First-principles data

shorted metal/Al₀.₆₇Sc₀.₃₃N/metal structure ((0001)-oriented wurtzite film, Ru(0001) electrodes), 8 cation planes thick, ordered alloy with zigzag chains of the rarer cation, hcp Ru strained to fit the film, abrupt single-domain model, with 2/3 N added for each outermost cation at its top interface, polarized toward the top interface, at the interface that the polarization points away from by r2SCAN+rVV10 (remark: not checked against measurements) → surface density of contacts between the film's N and the electrode's Ru 16.9 per nm², closest N(film)···Ru(electrode) contact 2.06 angstrom, average N(film)–Ru(electrode) contact distance 2.29 angstrom, surface density of contacts between the film's Al and the electrode's Ru 13.3 per nm², closest Al(film)···Ru(electrode) contact 2.69 angstrom, average Al(film)–Ru(electrode) contact distance 2.91 angstrom